Simulation summary

the gas-phase reaction Si(tBu)4 → Si(tBu)3 + tBu was studied in a collision-limit estimate on r²SCAN-D4//PBE0-D3(BJ) (remark: not checked against measurements), where its log10(k∞,max/s⁻¹) at 200 °C equals -4.1, its log10(k∞,max/s⁻¹) at 300 °C equals 0.5 and its log10(k∞,max/s⁻¹) at 400 °C equals 3.7.